With DFT-r2SCAN, we obtain for the (101) face of Bi15GdO40S8 (space group P1) an E_surf of 0.4 J m-2.

Calculations on y-O7Si2Y2 with DFT-HSE06 yield a computed energy band gap of 7.1 eV.

Calculations on the (211) face of In5La3O12 (space group Ia-3d) with DFT-r2SCAN (remark: may be polar) yield an E_surf of 1.3 J m-2.

Calculations on a V_Mn[0] center in Bi2MnY (space group P-3m1) with DFT-r2SCAN yield a M_tot(with vacancy) − M_tot(pristine) of -6.17 μB.

With DFT-r2SCAN, we obtain for KPd4Rb (space group F-43m) a bulk modulus K of 69 GPa.

With r2SCAN+rVV10, we obtain for B6O13Zn4 (space group I-43m) (remark: no self-trapped carrier was found) a stabilization energy due to electron self-trapping of 0.00 eV.

Calculations on MgRuSi (space group P-62m) with DFT-r2SCAN yield an enthalpy of formation of -0.5 eV atom⁻¹.

Calculations on the (0001) face of Bi2S3 (space group R-3m) with r2SCAN+rVV10 yield an ionization energy of 6.4 eV.

With DFT-r2SCAN, we obtain for AgNaO3Se2Si2 (space group P2) a net magnetization of 0.0 Bohr magnetons per atom.

With DFT-r2SCAN, we obtain for Mg2Zr5O12 (space group P1) a bulk modulus K of 189 GPa.

With DFT-r2SCAN, we obtain for BMn3 (space group Cmcm) a theoretical density of 6.77 g/cm^3, an energy relative to competing phases of 18 meV atom⁻¹, a cohesive energy of 4.19 eV atom⁻¹ and a N(E_F) of 0.23 per eV per atom.

Calculations on AgPt3Sn4 (space group Cmce) with DFT-r2SCAN yield a bulk modulus K of 123 GPa.